DFT results

Formula & Symmetry & System & Theory & Remark & Result \\
\hline
Ca6YSe8 & I4/mmm & Ta substituting for Ca, 1 in 12 & r²SCAN & - & a-axis length 8.262 Å; c 11.78 Å; average of the 6 shortest interatomic distances from the doping site 2.675 Å; ΔV/V (per-atom volumes) -2.861 % \\
CaSn3S4 & Cmmm & Br substituting for S (next to 2 Ca and 4 Sn), 1 in 16 & rev-vdW-DF2 & doubtful: it includes the strain energy of another functional's geometry & substitutional energy 0.89 eV \\
InSbS & No. 8 & - & PBEsol & - & average electron effective mass 0.18 m_e \\
Ga2AlNP2 & P3m1 & In substituting for Al (next to 1 N), 25% In & r²SCAN & - & a-axis length 3.666 Å; c 18.17 Å; mean dopant–nearest-neighbour distance 2.165 Å; ΔV/V (per-atom volumes) 2.482 % \\
Ni-Ag-Cu-Al compound NiAgCu$_{2}$Al$_{6}$ & No. 8 & (010) surface plane, 6.2 Å film & HSE06 & doubtful: it includes the strain energy of another functional's geometry & surface energy σ 1.17 J/m^2 \\
hilgardite-1A (Ca$_{2}$H$_{2}$B$_{5}$O$_{10}$Cl) & No. 1 & neutral vacancy on the hydrogen sublattice (site 1 of 2), 40-atom cell & PBEsol+SOC & - & total magnetic moment per cell 1 Bohr magnetons; largest on-site spin moment 0.454 Bohr magnetons; largest magnitude of the atomic orbital moment μ$_{L}$ 0.010 Bohr magnetons \\
La2Au2Al & P4/mbm & (100) surface, 11.8 Å film & HSE06 & - & density of states within about 0.2 eV of the Fermi energy 0.553 states/eV per atom \\
potassium hexafluoroiridate(V) & No. 166 & - & PBEsol & - & formation enthalpy -1.93 eV atom⁻¹ \\
A15 RhNb$_{3}$ & - & gold atom occupying a rhodium lattice site, 12.5% Au & PBEsol & - & density of states within about 0.4 eV of the Fermi energy 0.958 states/eV per atom \\
V-Cu-Al compound V$_{2}$CuAl & No. 123 & silver atom occupying a copper lattice site, 1 in 8 & PBEsol & - & density of states within about 0.4 eV of the Fermi energy 0.846 states/eV per atom \\
Ir-Co-Al compound IrCo$_{2}$Al & No. 123 & (110) surface plane, 5.5 Å film & r²SCAN & - & electron work function 4.54 eV \\
Ni-Cu-Al compound NiCuAl$_{2}$ & No. 225 & (110) surface plane, 10.3 Å film & PET-OMat-S (machine-learned potential) & - & surface energy σ 1.24 J/m^2 \\
Mo$_{3}$Re$_{2}$S$_{10}$ (molybdenum rhenium sulfide) & No. 8 & neutral vacancy on the rhenium sublattice (site 2 of 2), 30-atom cell & rev-vdW-DF2 & doubtful: the average over energy may be far from the value at the Fermi level itself, and can even change the other way & density of states within about 0.4 eV of the Fermi energy 0.309 states/eV per atom \\
Ga$_{5}$InTe$_{4}$S$_{2}$ & No. 8 & free-standing 2D crystal, 1 layer & r2SCAN+D3(BJ) & - & energy of cleavage 0.25 J/m^2 \\
(100) SnCs$_{2}$Cl$_{2}$At$_{2}$ surface & No. 139 & 13.9 Å film & r2SCAN+D3(BJ)-ATM & - & surface energy σ 0.20 J/m^2 \\
CuMoO4 & Cmcm & (110) surface, 9.6 Å film & HSE03 & - & net spin moment 0.17 μB per atom \\